First-principles data

crystal; theory; remark; standard deviation over sites of the lowest single-hop barrier (charge -1, from H on metal to a hydroxyl) [eV]
interstitial H in amorphous InGaZnO4 (cooled at 270 K/ps); HSE06; "a learned potential made the glass; not checked against measurements; only 14 of 32 sites gave a value; in r2SCAN it would probably ionise first at some sites; a larger cell would probably lower r2SCAN's barrier at some sites"; 0.45